Calculated properties

compound  system  theory  remark  result
amorphous mixed oxide of indium, gallium and zinc in the atomic proportions 3:1:1  O atom (bonded to 3 In at 2.07 to 2.16 Å), defect-free, melt-quenched sample 8  r2SCAN with semicore states  such values missed their lab check; a learned potential made the glass  electric quadrupole coupling constant C_Q of the O-17 nucleus 3.71 MHz
amorphous Ga-Zn-O with Ga:Zn = 5:1  O atom (bonded to 3 Ga; 3.61 Å from the defect) at interstitial H (charge -1; as a hydroxyl; nearest metals Ga at 2.4 Å, Ga at 2.5 Å, Ga at 2.8 Å, Ga at 3.0 Å and Ga at 3.2 Å)  HSE06 on r2SCAN geometries  such values missed their lab check; a learned potential made the glass; metals trap two of the electrons; includes a lasting rearrangement of the glass  electric quadrupole coupling constant C_Q of the O-17 nucleus 5.34 MHz
amorphous mixed oxide of indium, gallium and zinc in the atomic proportions 1:3:2  O atom (bonded to 2 Ga and 2 Zn; 2.64 Å from the defect) at interstitial H (charge -1; as H on metal; nearest metals Zn at 1.6 Å, Ga at 1.9 Å, Ga at 2.7 Å, Zn at 2.7 Å and Zn at 3.6 Å)  LAK on r2SCAN geometries  such values missed their lab check; a learned potential made the glass; usually not the lowest form at this charge  electric quadrupole coupling constant C_Q of the O-17 nucleus 2.78 MHz
amorphous mixed oxide of indium, gallium and zinc in the atomic proportions 3:2:1  O atom (bonded to 2 Ga and 2 Zn at 1.88 to 2.37 Å), defect-free, melt-quenched sample 6  r2SCAN with semicore states  such values missed their lab check; a learned potential made the glass  electric quadrupole coupling constant C_Q of the O-17 nucleus 3.90 MHz
amorphous In-Zn oxide (In:Zn = 2:1)  O atom (bonded to 3 In; 3.13 Å from the defect) at an O vacancy with one H 3.1 Å away (charge -1; as H on metal; the missing O was bonded to 3 In; the metals nearest to the vacant site are In at 1.5 Å, In at 2.1 Å, In at 2.4 Å, Zn at 2.4 Å and In at 3.6 Å)  LAK on r2SCAN geometries  such values missed their lab check; a learned potential made the glass; it may ionize in a larger cell; metals trap two of the electrons, and in HSE06 such forms are almost never as stable as charge +1; includes a lasting rearrangement of the glass  electric quadrupole coupling constant C_Q of the O-17 nucleus -4.58 MHz
amorphous In-Ga-Zn oxide (In:Ga:Zn = 5:1:6)  O atom (bonded to 1 In and 2 Zn; 3.83 Å from the defect) at an O vacancy holding one H (charge -1; as H on metal; the missing O was bonded to 4 In; nearest metals In at 1.5 Å, In at 2.1 Å, In at 2.2 Å, In at 2.5 Å and Zn at 3.7 Å)  LAK on r2SCAN geometries  such values missed their lab check; a learned potential made the glass; it may ionize in a larger cell; metals trap two of the electrons, and in HSE06 such forms are almost never as stable as charge +1  electric quadrupole coupling constant C_Q of the O-17 nucleus 3.80 MHz
amorphous In-Ga-Zn oxide (In:Ga:Zn = 2:1:2)  O atom (bonded to 1 In, 1 Ga and 2 Zn; 2.97 Å from the defect) at an O vacancy holding two H (charge 0; as two H on metals; the missing O was bonded to 2 In and 1 Zn; nearest metals Zn at 2.0 Å, In at 2.1 Å, Zn at 2.9 Å, In at 3.1 Å and Zn at 3.4 Å)  LAK on r2SCAN geometries  such values missed their lab check; a learned potential made the glass; includes a lasting rearrangement of the glass; the sign means little, as η is near 1  electric quadrupole coupling constant C_Q of the O-17 nucleus -1.65 MHz
amorphous In-Ga-Zn oxide (In:Ga:Zn = 1:4:1)  O atom (bonded to 1 In and 2 Ga; 3.13 Å from the defect) at interstitial H (charge -1; as H on metal; nearest metals Ga at 1.8 Å, In at 1.9 Å, Ga at 2.8 Å, Ga at 3.0 Å and Zn at 3.2 Å)  r2SCAN  such values missed their lab check; a learned potential made the glass; usually not the lowest form at this charge  electric quadrupole coupling constant C_Q of the O-17 nucleus 5.79 MHz; EFG tensor asymmetry 0.31
amorphous mixed oxide of indium, gallium and zinc in the atomic proportions 1:1:4  O atom (bonded to 1 In and 3 Zn at 1.90 to 2.06 Å), defect-free, melt-quenched sample 6  r2SCAN with semicore states  such values missed their lab check; a learned potential made the glass  electric quadrupole coupling constant C_Q of the O-17 nucleus 1.81 MHz
amorphous In-Ga oxide (In:Ga = 1:5)  O atom (bonded to 1 In and 2 Ga; 3.98 Å from the defect) at an O vacancy holding one H (charge -1; as H on metal; the missing O was bonded to 1 In and 2 Ga; nearest metals Ga at 1.3 Å, Ga at 2.0 Å, In at 2.2 Å, Ga at 3.5 Å and Ga at 3.6 Å)  LAK on r2SCAN geometries  such values missed their lab check; a learned potential made the glass; metals trap two of the electrons, and in HSE06 such forms are almost never as stable as charge +1  electric quadrupole coupling constant C_Q of the O-17 nucleus 4.84 MHz
amorphous Ga-Zn-O with Ga:Zn = 1:1  O atom (bonded to 1 Ga and 2 Zn at 1.86 to 2.04 Å), defect-free, melt-quenched sample 6  r2SCAN with semicore states  such values missed their lab check; a learned potential made the glass; the sign means little, as η is near 1  electric quadrupole coupling constant C_Q of the O-17 nucleus -3.59 MHz
amorphous In-Ga-O with In:Ga = 1:1  O atom (bonded to 2 In and 1 Ga at 1.80 to 2.18 Å), defect-free, melt-quenched sample 6  r2SCAN with semicore states  such values missed their lab check; a learned potential made the glass  electric quadrupole coupling constant C_Q of the O-17 nucleus 5.40 MHz
amorphous In-Ga oxide (In:Ga = 3:1)  O atom (bonded to 4 In; 2.83 Å from the defect) at an O vacancy holding one H (charge +1; as H on metal; the missing O was bonded to 4 In; nearest metals In at 2.2 Å, In at 2.3 Å, In at 2.3 Å, In at 2.4 Å and In at 3.6 Å)  HSE06 on r2SCAN geometries  such values missed their lab check; a learned potential made the glass  electric quadrupole coupling constant C_Q of the O-17 nucleus -2.08 MHz
amorphous Ga-Zn-O with Ga:Zn = 2:1  O atom (bonded to 3 Ga at 1.86 to 1.93 Å), defect-free, melt-quenched sample 6  LAK on r2SCAN geometries  such values missed their lab check; a learned potential made the glass  electric quadrupole coupling constant C_Q of the O-17 nucleus 4.88 MHz
amorphous mixed oxide of indium, gallium and zinc in the atomic proportions 4:1:1  O atom (bonded to 3 In and 1 Ga; 3.45 Å from the defect) at an O vacancy (charge 0; the missing O was bonded to 3 In and 2 Zn; nearest metals In at 1.5 Å, In at 2.3 Å, In at 2.4 Å, Zn at 2.4 Å and Zn at 2.5 Å)  LAK on r2SCAN geometries  such values missed their lab check; a learned potential made the glass  electric quadrupole coupling constant C_Q of the O-17 nucleus -1.44 MHz
amorphous In-Ga-Zn oxide (In:Ga:Zn = 1:2:1)  O atom (bonded to 1 In and 2 Ga; 3.90 Å from the defect) at interstitial H (charge +1; as a hydroxyl; nearest metals Ga at 2.5 Å, Zn at 2.5 Å, Zn at 2.6 Å, In at 2.8 Å and Ga at 3.0 Å)  HSE06 on r2SCAN geometries  such values missed their lab check; a learned potential made the glass  electric quadrupole coupling constant C_Q of the O-17 nucleus 4.88 MHz
amorphous In-Ga oxide (In:Ga = 2:1)  O atom (bonded to 3 In and 1 Ga; 2.42 Å from the defect) at interstitial H (charge +1; as a hydroxyl; nearest metals In at 2.6 Å, Ga at 2.6 Å, In at 2.7 Å, In at 2.8 Å and In at 3.5 Å)  r2SCAN  such values missed their lab check; a learned potential made the glass  electric quadrupole coupling constant C_Q of the O-17 nucleus 1.96 MHz; EFG tensor asymmetry 0.47
amorphous In-Zn-O with In:Zn = 5:1  O atom (bonded to 3 In and 1 Zn; to 3 In without the defect; 2.70 Å from the defect) at an O vacancy (charge +2; the missing O was bonded to 2 In and 2 Zn; nearest metals Zn at 2.3 Å, In at 2.4 Å, In at 2.4 Å, Zn at 2.7 Å and In at 3.8 Å)  LAK on r2SCAN geometries  such values missed their lab check; a learned potential made the glass  electric quadrupole coupling constant C_Q of the O-17 nucleus -2.27 MHz
amorphous Ga-Zn-O with Ga:Zn = 1:2  O atom (bonded to 1 Ga and 2 Zn; 2.01 Å from the defect) at interstitial H (charge +1; as a hydroxyl; nearest metals Ga at 2.4 Å, Zn at 2.5 Å, Zn at 2.6 Å, Zn at 2.8 Å and Ga at 2.9 Å)  LAK on r2SCAN geometries  such values missed their lab check; a learned potential made the glass; includes a lasting rearrangement of the glass  electric quadrupole coupling constant C_Q of the O-17 nucleus 3.89 MHz
amorphous In2O3  O atom (bonded to 4 In; 2.91 Å from the defect) at an O vacancy holding two H (charge +2; as one H on metal and a hydroxyl; the missing O was bonded to 3 In; nearest metals In at 2.2 Å, In at 2.3 Å, In at 2.4 Å, In at 3.2 Å and In at 3.2 Å)  LAK on r2SCAN geometries  such values missed their lab check; a learned potential made the glass  electric quadrupole coupling constant C_Q of the O-17 nucleus -1.00 MHz
amorphous In-Ga-O with In:Ga = 1:2  O atom (bonded to 1 In and 2 Ga; 3.90 Å from the defect) at interstitial H (charge +1; as a hydroxyl; nearest metals Ga at 2.2 Å, Ga at 2.4 Å, Ga at 2.7 Å, Ga at 2.7 Å and Ga at 2.8 Å)  LAK on r2SCAN geometries  such values missed their lab check; a learned potential made the glass; includes a lasting rearrangement of the glass  electric quadrupole coupling constant C_Q of the O-17 nucleus 5.23 MHz
low-density amorphous structure of InGaZnO4 at 4.75 grams per cubic centimetre  O atom (bonded to 3 In; 2.42 Å from the defect) at two interstitial H from a split H2 (charge 0; as one H on metal and a hydroxyl; the metals nearest to either H are Zn at 1.9 Å, In at 1.9 Å, Ga at 2.4 Å, In at 2.5 Å and Zn at 3.2 Å)  LAK on r2SCAN geometries  such values missed their lab check; a learned potential made the glass  electric quadrupole coupling constant C_Q of the O-17 nucleus 5.18 MHz
amorphous mixed oxide of indium, gallium and zinc in the atomic proportions 2:3:1  O atom (bonded to 1 In and 3 Ga; 3.46 Å from the defect) at an O vacancy (charge +2; the missing O was bonded to 1 In, 2 Ga and 1 Zn; nearest metals Zn at 2.2 Å, Ga at 2.3 Å, Ga at 2.3 Å, In at 2.5 Å and Ga at 3.3 Å)  HSE06 on r2SCAN geometries  such values missed their lab check; a learned potential made the glass; includes a lasting rearrangement of the glass  electric quadrupole coupling constant C_Q of the O-17 nucleus 3.59 MHz
amorphous In-Zn oxide (In:Zn = 1:1)  O atom (bonded to 2 In and 2 Zn; 3.31 Å from the defect) at an O vacancy (charge +2; the missing O was bonded to 4 In; nearest metals In at 2.6 Å, In at 2.7 Å, In at 2.7 Å, In at 2.8 Å and Zn at 3.4 Å)  HSE06 on r2SCAN geometries  such values missed their lab check; a learned potential made the glass; includes a lasting rearrangement of the glass  electric quadrupole coupling constant C_Q of the O-17 nucleus 1.01 MHz